DFT results

According to r2SCAN, a Zn atom (bonded to 4 O; 3.65 Å from the defect) at an O vacancy holding one H (charge +1; as H on metal; the missing O was bonded to 1 Ga and 2 Zn; nearest metals Zn at 1.9 Å, Zn at 2.1 Å, Ga at 2.1 Å, Zn at 2.8 Å and In at 3.3 Å) in non-crystalline InGaZnO4 (remark: not checked against measurements; a learned potential made the glass; includes a lasting rearrangement of the glass; without the cell's charged background, about 0.2 eV higher per unit of positive charge; with the core hole its sign may differ) has an initial-state Zn 1s binding-energy shift (relative to its element's mean in the defect-free film) of 0.23 eV and an initial-state Zn 1s binding-energy shift (relative to the same atom without the defect) of -0.03 eV.